First-principles data

When YAg2In in Fm-3m is calculated with HSE06 (remark: doubtful: it includes the strain energy of another functional's geometry), the ΔEf is -0.44 eV atom⁻¹.
We ran PET-OMat-S+D3(BJ) (machine-learned potential) on WMo2Se3Te3 in Cm and found that its ΔEf is -0.41 eV atom⁻¹.
When Cu2Ga2Se3Te in C2 is calculated with BLYP (remark: doubtful: it includes the strain energy of another functional's geometry), the ΔEf is -0.42 eV atom⁻¹.
When Mg2Si in Pnma is calculated with r2SCAN, the ΔEf is -0.11 eV atom⁻¹. In the lab, Mg2Si (cubic, Fm-3m) shows a formation enthalpy of -63.59 kJ/mol, or -0.2197 eV/atom.
We ran TM on Sc4GeAs2Se in P2/m (remark: doubtful: it includes the strain energy of another functional's geometry) and found that its ΔEf is -1.37 eV atom⁻¹.
When CdCuSi2P4 in I-4 is calculated with r2SCAN+D3(BJ), the ΔEf is -0.19 eV atom⁻¹.
We ran PBEsol on Rb2NbBr2I4 in C2/m (remark: doubtful: a missing or small moment may come from starting with too little spin, or none) and found that its ΔEf is -1.23 eV atom⁻¹.
When SrScHfPt2 in I-4m2 is calculated with mBEEF (remark: doubtful: it includes the strain energy of another functional's geometry), the ΔEf is -0.99 eV atom⁻¹.
We ran SevenNet-0 (machine-learned potential) on ZnCdSn2O6 in R3 and found that its ΔEf is -1.49 eV atom⁻¹.
When Hf4Bi2SbP in P-3m1 is calculated with rSCAN (remark: doubtful: it includes the strain energy of another functional's geometry), the ΔEf is -0.64 eV atom⁻¹.
We ran PET-OMAD-S (machine-learned potential) on ordered SnSe0.875S0.125 in P1 (remark: doubtful: it includes the strain energy of another functional's geometry) and found that its ΔEf is -0.44 eV atom⁻¹.
We ran HSE06+D3(BJ) on a sheet of ZrTaSnSe6 in Cm (1 layer) (remark: doubtful: it includes the strain energy of another functional's geometry) and found that its ΔEf is -0.75 eV atom⁻¹.
We ran LDA on TaV3Se10 in Pm (remark: doubtful: it includes the strain energy of another functional's geometry) and found that its ΔEf is -0.26 eV atom⁻¹.
We ran r2SCAN on HfCuZn in P-6m2 and found that its ΔEf is -0.19 eV atom⁻¹.
We ran HSE06 on NbCu2 in I4/mmm (remark: doubtful: it includes the strain energy of another functional's geometry) and found that its ΔEf is 0.12 eV atom⁻¹.
When ordered MgS0.8Se0.2 in I4/mmm is calculated with LDA, the ΔEf is -1.53 eV atom⁻¹.
We ran HSE06 on Y2Au2SiGe in Cm and found that its ΔEf is -0.92 eV atom⁻¹.
We ran PBEsol on CoCu3Ni in Cm and found that its ΔEf is 0.11 eV atom⁻¹.
When Ag5Cu3 in I4mm is calculated with MACE-MPA-0 (machine-learned potential), the ΔEf is 0.07 eV atom⁻¹.
When ordered Ta0.75Nb2.25Cr in Pm-3m is calculated with r2SCAN-L (remark: doubtful: it includes the strain energy of another functional's geometry), the ΔEf is 0.13 eV atom⁻¹.
We ran LDA on MgPt2Al in I4/mmm (remark: doubtful: it includes the strain energy of another functional's geometry) and found that its ΔEf is -0.96 eV atom⁻¹.
When AuAlS2 in R-3m is calculated with optB88-vdW (remark: doubtful: it includes the strain energy of another functional's geometry), the ΔEf is -0.91 eV atom⁻¹.
We ran PBEsol on strontium orthostannate (Sr2SnO4) in Fddd and found that its ΔEf is -2.41 eV atom⁻¹.
When VMo in Pm-3m is calculated with LDA (remark: doubtful: it includes the strain energy of another functional's geometry), the ΔEf is -0.12 eV atom⁻¹.